Computed values

At the detailed balance with unit sticking on rev-vdW-DF2 level, CH3CHO adsorbed on Al/Cu-terminated η2-CuAl(001) (axes b < c < a) (remark: this method missed its lab check on binding energies) shows a log10(k_des/s⁻¹) at 200 °C of -2.4, a log10(k_des/s⁻¹) at 300 °C of 1.1 and a log10(k_des/s⁻¹) at 400 °C of 3.5. At the detailed balance with unit sticking on RPBE//rev-vdW-DF2 level, CH3CCH on Al-terminated D0₂₃-ZrAl3(110) (remark: the same calculation in rev-vdW-DF2 missed its lab check on binding energies) shows a log10(k_des/s⁻¹) at 200 °C of 2.0, a log10(k_des/s⁻¹) at 300 °C of 4.6 and a log10(k_des/s⁻¹) at 400 °C of 6.5. According to detailed balance with unit sticking on r²SCAN+rVV10//rev-vdW-DF2, AlH2(EtCp) adsorbed on Al-terminated Ni2Al3(10-11) (remark: the same calculation in rev-vdW-DF2 missed its lab check on binding energies; an adsorbate's ring lies on the surface, and has nearly left its metal) has a log10(k_des/s⁻¹) at 200 °C of -8.6, a log10(k_des/s⁻¹) at 300 °C of -3.4 and a log10(k_des/s⁻¹) at 400 °C of 0.1. According to detailed balance with unit sticking on r²SCAN+rVV10//rev-vdW-DF2, AlH2F adsorbed on Al/Ru-terminated RuAl(110) (remark: the same calculation in rev-vdW-DF2 missed its lab check on binding energies; the slab's lower magnetic state isn't used) has a log10(k_des/s⁻¹) at 200 °C of -29.0, a log10(k_des/s⁻¹) at 300 °C of -21.1 and a log10(k_des/s⁻¹) at 400 °C of -15.6.